niobium-doped MoS2 with a dopant concentration of 10^19.5 cm⁻³, grown at 1100 °C and anion share 0.85 by HSE06 defect energies in mass action (remark: an upper limit) -> log₁₀(compensating charge density/cm⁻³) 12
Be2ZnS3 (Imm2, #44) by DFT (r2SCAN) -> computed band gap 3.4 eV
half-Heusler NiErSb by DFT (r2SCAN) -> formation enthalpy -1.0 eV atom⁻¹
Ge, doped with 10^20.29 cm⁻³ Ga, grown at 850 °C with 10^−1.5 bar of hydrogen, annealed at 650 °C by VASP (PBEsol with hybrid band edges) -> log10 hole carrier concentration (cm-3) 20.29, acceptor level EA 0.00817 eV, log₁₀(compensating charge density/cm⁻³) 14.27, common logarithm of the solubility per cubic centimeter 20.63
Cd(H2PO2)2 (C2/c) by r2SCAN+rVV10 -> net spin moment 0.0 Bohr magnetons per atom
RhErBa3O6 (R-3c, #167) by DFT (r2SCAN) -> mass density 7.37 g cm⁻³, E_compound − E_competing phases -83 meV/atom
Pb3U(111) slab (Pm-3m, #221) by RPBE -> *CO adsorption energy ΔE from RPBE -0.91 eV
Si: the Si(001) surface with 1 B, 1 Ge and 1 Si added, structure 4bb9f8 by our DFT code (PBEsol) -> E_rel (start = 0) -0.06 eV
SnAlBa3F5 (R-3m, #166) by DFT (r2SCAN) -> formation enthalpy -3.2 eV atom⁻¹
AgLuTe2 (P-42_1m, #113) by r2SCAN+rVV10 -> computed band gap 1.0 eV
Cs2NaSbI6 (P21/c) by r2SCAN+rVV10 -> volume 44 Å³ per atom
IrTaTe2 (P3m1, #156) by r2SCAN+rVV10 -> volume 26 Å³ per atom